Calculated properties

## AlB2-type TiB2 (P6/mmm), r2SCAN structure
DFT-r2SCAN results
ballistic conductance per unit area across the (0001) plane: 0.294 ×10¹⁵ S/m²
ballistic conductance per unit area across the (10-10) plane: 0.347 ×10¹⁵ S/m²
ballistic conductance per unit area across the (11-20) plane: 0.349 ×10¹⁵ S/m²
ballistic conductance per unit area across the (10-11) plane: 0.331 ×10¹⁵ S/m²

## ScPt2Si (Cmcm), r2SCAN structure, axes a < c < b
DFT-r2SCAN results
ballistic conductance per unit area across the (111) plane: 0.417 ×10¹⁵ S/m²

## tetragonal Sr2Nb5O9 (P4/mmm), r2SCAN-relaxed structure
DFT-HSE06 results
ballistic conductance per unit area across the (001) plane: 0.0594 ×10¹⁵ S/m²
ballistic conductance per unit area across the (100) plane: 0.301 ×10¹⁵ S/m²
ballistic conductance per unit area across the (110) plane: 0.277 ×10¹⁵ S/m²
ballistic conductance per unit area across the (101) plane: 0.284 ×10¹⁵ S/m²
ballistic conductance per unit area across the (111) plane: 0.270 ×10¹⁵ S/m²

## fluorite-type CoSi2 (Fm-3m)
DFT-r2SCAN results
remark: not checked against measurements
ballistic conductance per unit area across the (001) plane: 0.790 ×10¹⁵ S/m²
ballistic conductance per unit area across the (110) plane: 0.799 ×10¹⁵ S/m²
ballistic conductance per unit area across the (111) plane: 0.826 ×10¹⁵ S/m²
ballistic conductance per area, mean over all planes: 0.804 ×10¹⁵ S/m²

## cubic MgAg2Zn (Fm-3m)
RPBE results
remark: not checked against measurements
ballistic conductance per unit area across the (001) plane: 0.824 ×10¹⁵ S/m²
ballistic conductance per unit area across the (110) plane: 0.804 ×10¹⁵ S/m²
ballistic conductance per unit area across the (111) plane: 0.841 ×10¹⁵ S/m²
ballistic conductance per area, mean over all planes: 0.821 ×10¹⁵ S/m²

## orthorhombic YPdAl (Pnma), at the r2SCAN equilibrium geometry, lattice constants ordered b < a < c
r2SCAN + SOC results
ballistic conductance per unit area across the (001) plane: 0.295 ×10¹⁵ S/m²
ballistic conductance per unit area across the (100) plane: 0.369 ×10¹⁵ S/m²
ballistic conductance per unit area across the (010) plane: 0.401 ×10¹⁵ S/m²
ballistic conductance per unit area across the (110) plane: 0.411 ×10¹⁵ S/m²
ballistic conductance per unit area across the (101) plane: 0.364 ×10¹⁵ S/m²
ballistic conductance per unit area across the (011) plane: 0.392 ×10¹⁵ S/m²

## orthorhombic Nb5B6 (Cmmm), r2SCAN-optimized geometry with lattice parameters a < c < b
DFT-PBEsol results
ballistic conductance per unit area across the (001) plane: 0.573 ×10¹⁵ S/m²
ballistic conductance per unit area across the (100) plane: 0.635 ×10¹⁵ S/m²
ballistic conductance per unit area across the (010) plane: 0.589 ×10¹⁵ S/m²
ballistic conductance per unit area across the (110) plane: 0.635 ×10¹⁵ S/m²
ballistic conductance per unit area across the (101) plane: 0.589 ×10¹⁵ S/m²
ballistic conductance per unit area across the (011) plane: 0.573 ×10¹⁵ S/m²

## tetragonal LuOs2Si2 (I4/mmm), r2SCAN-relaxed structure
LAK results
ballistic conductance per unit area across the (001) plane: 0.683 ×10¹⁵ S/m²
ballistic conductance per unit area across the (100) plane: 0.601 ×10¹⁵ S/m²
ballistic conductance per unit area across the (110) plane: 0.568 ×10¹⁵ S/m²
ballistic conductance per unit area across the (101) plane: 0.625 ×10¹⁵ S/m²
ballistic conductance per unit area across the (111) plane: 0.577 ×10¹⁵ S/m²

## orthorhombic LuCd3 (Cmcm), at the r2SCAN equilibrium geometry, lattice constants ordered c < a < b
LAK results
ballistic conductance per unit area across the (111) plane: 0.529 ×10¹⁵ S/m²

## Ag2BiO3 (Pnna), r2SCAN structure, axes a < b < c
DFT-r2SCAN results
remark: its Fermi surface is small, so slight doping could change this greatly
ballistic conductance per unit area across the (001) plane: 0.0244 ×10¹⁵ S/m²
ballistic conductance per unit area across the (100) plane: 0.0295 ×10¹⁵ S/m²
ballistic conductance per unit area across the (010) plane: 0.0631 ×10¹⁵ S/m²
ballistic conductance per unit area across the (110) plane: 0.0461 ×10¹⁵ S/m²
ballistic conductance per unit area across the (101) plane: 0.0307 ×10¹⁵ S/m²
ballistic conductance per unit area across the (011) plane: 0.0551 ×10¹⁵ S/m²

## Cu3SbS4 (Pmn21), r2SCAN structure, axes c < b < a
DFT-r2SCAN results
remark: its Fermi surface is small, so slight doping could change this greatly; it has a gap, or nearly one, in some functional, so may be no metal
ballistic conductance per unit area across the (111) plane: 0.00497 ×10¹⁵ S/m²

## LuPd2Si2 (I4/mmm)
r2SCAN + SOC results
remark: not checked against measurements
ballistic conductance per unit area across the (001) plane: 0.830 ×10¹⁵ S/m²
ballistic conductance per unit area across the (100) plane: 0.576 ×10¹⁵ S/m²
ballistic conductance per unit area across the (110) plane: 0.554 ×10¹⁵ S/m²
ballistic conductance per unit area across the (101) plane: 0.631 ×10¹⁵ S/m²
ballistic conductance per unit area across the (111) plane: 0.577 ×10¹⁵ S/m²
ballistic conductance per area, mean over all planes: 0.674 ×10¹⁵ S/m²

## fluorite-type NbH2 (Fm-3m), r2SCAN-relaxed structure
DFT-r2SCAN results
ballistic conductance per unit area across the (001) plane: 0.946 ×10¹⁵ S/m²
ballistic conductance per unit area across the (110) plane: 0.914 ×10¹⁵ S/m²
ballistic conductance per unit area across the (111) plane: 0.902 ×10¹⁵ S/m²

## orthorhombic Hf2Ni3Si4 (Cmce), r2SCAN-optimized geometry with lattice parameters a < c < b
LAK results
ballistic conductance per unit area across the (001) plane: 0.379 ×10¹⁵ S/m²
ballistic conductance per unit area across the (100) plane: 0.449 ×10¹⁵ S/m²
ballistic conductance per unit area across the (010) plane: 0.232 ×10¹⁵ S/m²
ballistic conductance per unit area across the (110) plane: 0.436 ×10¹⁵ S/m²
ballistic conductance per unit area across the (101) plane: 0.424 ×10¹⁵ S/m²
ballistic conductance per unit area across the (011) plane: 0.359 ×10¹⁵ S/m²

## hexagonal BaSi2 (P6/mmm), r2SCAN-relaxed structure
r2SCAN + SOC results
remark: the lattice has imaginary phonons at 295 K in one or more functionals
ballistic conductance per unit area across the (0001) plane: 0.324 ×10¹⁵ S/m²
ballistic conductance per unit area across the (10-10) plane: 0.719 ×10¹⁵ S/m²
ballistic conductance per unit area across the (11-20) plane: 0.722 ×10¹⁵ S/m²
ballistic conductance per unit area across the (10-11) plane: 0.621 ×10¹⁵ S/m²

## V2AlC MAX phase (P63/mmc), r2SCAN structure
DFT-PBEsol results
ballistic conductance per unit area across the (0001) plane: 0.335 ×10¹⁵ S/m²
ballistic conductance per unit area across the (10-10) plane: 0.733 ×10¹⁵ S/m²
ballistic conductance per unit area across the (11-20) plane: 0.731 ×10¹⁵ S/m²
ballistic conductance per unit area across the (10-11) plane: 0.725 ×10¹⁵ S/m²